Simulation summary

Compound, Space group, Theory, Remark, Enthalpy of formation (from solid Ti and black phosphorus) [eV per atom]
Ti7P4, C2/m, r2SCAN+rVV10//rev-vdW-DF2, not checked against measurements, -1.26